Calculated properties

[ωB97X-D3(BJ)] gas-phase ligand-exchange TS for HfI₄ + In(CH₃)₃ → Hf(CH₃)I₃ + In(CH₃)₂I, singlet path, step 1 of 2: Hf–I distance (bond broken in the reaction) = 2.68 Å, Hf–I Mayer BO (bond cleaved in the reaction) = 1.08, In–C distance (bond broken in the reaction) = 2.17 Å, In–C Mayer BO (bond cleaved in the reaction) = 0.99, Hf–C distance (bond formed in the reaction) = 3.66 Å, Mayer bond order for the hafnium–carbon bond established in the course of the reaction = 0.07